Calculated properties

rev-vdW-DF2 gives an ordered monolayer of the sulfonic acid C18H38O3S (R-SO3H → RSO3* + H*, R = octadecyl, H* on a surface anion) on bare (001)-oriented monoclinic HfO2 surface (coverage 2.53 molecules nm⁻², 2 per surface cell) (remark: includes a rearrangement of the surface) a number of gauche defects in the chains of 0 per cell, an average number of bonds to the surface of 2 per molecule and an average O–Hf bond length (molecule–surface) of 2.19 angstrom.
DFT-r2SCAN gives Sb substituting for Si at the (111) coherent twin boundary in cubic SiC (space group F-43m) (rotation-type twin, total supercell charge +1) (remark: not checked against measurements) a dopant segregation energy at the site closest to the fault plane, taken from the side of the polar fault with the lower dopant energy, negative values meaning segregation is favored of 0.078 eV and a minimum segregation energy over sites near the planar fault, for the side of the polar fault on which the defect has the lower energy, negative if bound to the fault of -0.002 eV.
RPBE//rev-vdW-DF2 predicts that the reaction cyclo[CH(SiH3)CHCHCHCH]* → (Cp)* + SiH3* on Si-terminated Mo3Si(110) (remark: not checked against measurements) has a ΔE of reaction with adsorbates at infinite separation of -0.09 eV.
r2SCAN+rVV10 gives pyridine adsorbed on α-cristobalite SiO2(101) with 2.4 OSiMe3 and 2.4 OH per nm² (coverage 0.61 per nm², intact) (remark: one of several forms of this termination) a Q_Bader(adsorbate), net of 0.07 e and a change in vacuum level on adsorption of -0.54 eV.
HSE06 on r2SCAN geometries predicts that a Zn atom (bonded to 4 O; 2.99 Å from the defect) at interstitial H (charge +1; as a hydroxyl; nearest metals Zn at 2.4 Å, In at 2.6 Å, In at 2.7 Å, Zn at 2.9 Å and Zn at 3.0 Å) in amorphous InGaZnO4 (cooled at 3 K/ps) (remark: such values missed their lab check; a learned potential made the glass) has a C_Q(⁶⁷Zn) of -8.7 MHz.
DFT-r2SCAN gives a silver substitutional on gallium (Ag_Ga) in GaN (net charge -2 e) a shortest Ag–N interatomic distance of 2.22 angstrom, a bond-stretching force constant k between Ag and its nearest N neighbor of 4.6 eV/Å², an Ag–N distance (2nd to 4th nearest N atoms) of 2.26 angstrom and a bond-stretching force constant between silver and each of its 2nd to 4th closest nitrogen atoms of 4.3 eV/Å².
r2SCAN+rVV10 on r2SCAN geometries gives decohesion at a (111) layer of interstitial hydrogen atoms in cubic Al (space group Fm-3m) (H areal density 1.61 nm⁻², i.e. 1 per 9 in-plane primitive cells, uncharged cell, interlayer spacing 2.30 Å at the cut) (remark: not checked against measurements) a relaxed work of separation W_sep (both surfaces combined) of 2.04 J/m².
transition-state theory on r2SCAN+rVV10 predicts that the reaction MoCp2H2 → MoH(C5H5)2* + H* (MoCp2H2 = bis(cyclopentadienyl)dihydridomolybdenum) on Mo (110), bare (1.12 nm² supercell, gas pressure 10 Pa) (remark: this method missed its lab check on sticking probabilities; a lower path may exist; the adsorbed molecule has a nearly broken bond; the saddle may be that of another motion) has an Arrhenius activation energy for reaction from the adsorbed state (250 °C) of 0.30 eV, a log10 of the attempt frequency for reaction from the adsorbed state in s⁻¹ at 250 °C of 12.9 and a decadic logarithm of the rate coefficient in s⁻¹ for reaction out of the adsorbed state at 250 °C of 10.0.
harmonic transition-state theory on rev-vdW-DF2 gives the reaction CH2CO* + O* → CHCO* + OH* on Ru(10-11) (remark: this method missed its lab check on barriers) a log10 of the forward rate constant in site⁻¹ s⁻¹ at 200 °C and unit coverages of -0.1, a log10 of the forward rate constant in site⁻¹ s⁻¹ at 300 °C and unit coverages of 2.3, a log10 of the forward rate constant in site⁻¹ s⁻¹ at 400 °C and unit coverages of 4.0 and a log10 of the site-normalized backward rate constant in s⁻¹ at unit coverages, 300 °C of 4.4.
r2SCAN+rVV10 predicts that 1,3-dimethylimidazol-2-ylidene adsorbed on bare Cu2O(111) (not dissociated, surface concentration 0.81E14 cm-2) (remark: at best metastable, as a reacted form is lower in r2SCAN+rVV10) has an E_ads (negative for stable adsorption) of -2.69 eV.
DFT-r2SCAN gives a hydrogen substitutional on nitrogen (H_N) in monoclinic ordered Sc0.125Al0.875N (space group Cm) (chemically ordered alloy, 4b position with a first shell of 3 Al and 1 Sc at a mean radius of 1.91 Å) a H local moment for q = -1 (PAW sphere) of 0.00 μ_B.
r2SCAN + T-matrix and Boltzmann transport predicts that Li on C's site in C (space group Fd-3m) (neutral, 3 unpaired electrons, 1e20 defects/cm³) (remark: this method missed its lab check; leaves out scattering by the defect's spin or reorientation; rough, as an atom is too loosely held to be harmonic) has a kL (T = 300 K, boundary scattering length 20 nm) of 63.2 W/(m K), a kL (T = 300 K, boundary scattering length 100 nm) of 175 W/(m K) and a kL (T = 300 K, boundary scattering length 1000 nm) of 357 W/(m K).
PW6B95-D3(BJ)//ωB97X-D3(BJ) gives the gas-phase abstraction TaH3Cp2 + OH → TaH2Cp2 + H2O (remark: the same calculation in ωB97M-V missed its lab check on transition metals' reaction enthalpies; strong spin-orbit coupling is left out) a ΔH_rxn at 298 K of -223.3 kJ/mol.
DFT-r2SCAN gives a Ga atom (neighbours O at 1.87, 1.92, 1.95, 1.95 and 1.97 Å; nearest metal Ga at 2.87 Å; 4.58 Å from the defect) at an O vacancy (charge +1; the missing O was bonded to 3 Ga; nearest metals Ga at 1.6 Å, Ga at 1.9 Å, Ga at 2.7 Å, Zn at 3.2 Å and Zn at 3.2 Å) in amorphous Ga-Zn oxide (Ga:Zn = 1:1) (remark: not checked against measurements; a learned potential made the glass; this method's Ga and In couplings were 30 to 70% too small in two measured radicals; the isotropic part lacks core polarization; this form is never the stable one in HSE06) a Ga-69 isotropic HFCC of 28.4 MHz, a principal hyperfine parameter Aii(⁶⁹Ga), smallest by absolute value of 26.4 MHz, an intermediate-magnitude principal component of the gallium-69 hyperfine interaction of 26.9 MHz and a ⁶⁹Ga HFC tensor principal value of greatest magnitude of 31.9 MHz.
harmonic transition-state theory on optB88-vdW//rev-vdW-DF2 predicts that the decomposition of adsorbed Al(CH3CH(CH2)CH3)2Br to adsorbed Al(CH3CH(CH2)CH3)2 and adsorbed Br on γ-TiAl(110) with Al termination (remark: the same calculation in rev-vdW-DF2 missed its lab check on barriers) has a decadic logarithm of the forward rate coefficient in s⁻¹ at 200 °C of 11.1, a decadic logarithm of the forward rate coefficient in s⁻¹ at 300 °C of 11.3, a decadic logarithm of the forward rate coefficient in s⁻¹ at 400 °C of 11.5, a log10 of the site-normalized backward rate constant in s⁻¹ at unit coverages, 300 °C of 11.3 and a log10 of the reaction probability per gas-surface collision at 300 °C of 0.0.
RPBE//rev-vdW-DF2 predicts that atomic Cl adsorbed on Si-terminated CoSi2(111) precovered with 8.1 Cl per nm² (cell cross-section 1.12 nm^2) (remark: the same calculation in rev-vdW-DF2 missed its lab check on clean surfaces; the surface itself rearranges) has an adsorption energy (negative values indicate binding) of -0.82 eV and an adsorption energy penalty vs. the clean surface (positive = weaker binding) of 1.93 eV.
rev-vdW-DF2 predicts that the band of the C-H stretch of CH2 bonded to C and N (the 3rd highest in wavenumber of 3 such; 4 modes per cell) at the reacting site after the step N-H* + Hf(NEtMe)4 → N-Hf(NEtMe)3* + HNEtMe on AlN(10-10) with all Al on-top sites singly occupied by NH2 and all N on-top sites by H (supercell cross-section 0.9 nm²) (remark: the product may have lower forms) has an intensity-weighted band centre (harmonic) of 2812 cm^-1.
r2SCAN+rVV10 with HSE06 band edges gives interstitial nickel (Ni_i) in AlSb (remark: a lower state may be missing; spin-orbit coupling matters here, and is left out; less sure for a partly filled d or f shell) a (+1/0) thermodynamic transition level above the valence band edge of 0.29 eV and a (+1/0) thermodynamic transition level below the conduction band edge of 1.47 eV.
r2SCAN ΔSCF on r2SCAN+rVV10 geometries predicts that a Hf atom (bonded to 4 I, and to 3 O of the surface) of intact adsorbed HfI4 on bare (0001) surface of α-Al2O3 (adsorbate coverage of 0.73 per nm²) (remark: not checked against measurements; at best metastable, as a reacted form is lower; less sure for a transition metal in a compound) has a Hf 4f7/2 binding energy shift relative to Hf bonded to 4 I in gas-phase HfI4 of -0.82 eV, a Hf 4f7/2 initial-state shift vs. Hf bound to 4 I in HfI4(g) of -0.11 eV and a final-state relaxation contribution to the Hf 4f7/2 chemical shift from hafnium bonded to 4 iodine atoms in the free HfI4 molecule of -0.71 eV.
ωB97M-V/C-PCM//B3LYP-D4 gives the SiF3-CH3 + H2SO5 reaction in water (Si–C bond oxidation, low-k OSG cluster model) (1 mol dm⁻³ preassociated etchant, 3 further water molecules treated explicitly, oxidation in more than one elementary step) (remark: this method missed its lab check) a G(reactant complex) − G(separated reactants) at 25 °C of 28.0 kJ/mol, a ΔG(separated reactants → intermediate adduct) at 25 °C of 91.6 kJ/mol and a relative Gibbs energy of the post-reaction complex (25 °C, separated reactants as zero) of -299.7 kJ/mol.
scalar-relativistic ωB97M-V predicts that a neutral Ar atom interacting with a neutral Se atom in vacuum (lowest electronic state found, relative to the separated-atom limit) (remark: not checked against measurements) has an interatomic potential energy U(r) at r = 3 Å of 0.098 eV and an interatomic potential energy U(r) at r = 3.25 Å of 0.019 eV.
DFT-r2SCAN gives antimony interstitial in hydrogenated SiCN glass, 39 at.% hydrogen (cell average, taking the minimum-energy configuration from each cell) (remark: not checked against measurements; the glass is a bond-switching model) a (+1/0) thermodynamic transition level above the valence band edge of 1.04 eV and a (0/−1) thermodynamic transition level above the valence band edge of 2.15 eV.
DFT-r2SCAN predicts that N on O's site in amorphous In-Ga-Zn oxide (In:Ga:Zn = 2:1:3) (at an O site originally bonded to Ga at 1.87 Å, Zn at 1.97 Å, Zn at 2.02 Å, Zn at 2.20 Å, Fermi level at the conduction band minimum, against ½N2 and ½O2) (remark: a learned potential made the glass; not checked against measurements, and a related check on crystals missed; one site in one model) has a formation energy in charge state +1 of 5.40 eV and a formation energy in charge state -1 of 4.27 eV.
optB88-vdW//rev-vdW-DF2 gives N(CH3)2 on W(110) (cell cross-section 1.14 nm^2) (remark: a forced packing, past saturation) an average formation energy ΔE_form per adsorbed species at 6.1 adsorbates/nm², with gaseous CH4, NH3 and H2 as references of 1.27 eV and an average formation energy ΔE_form per adsorbed species at 7.0 adsorbates/nm², with gaseous CH4, NH3 and H2 as references of 1.92 eV.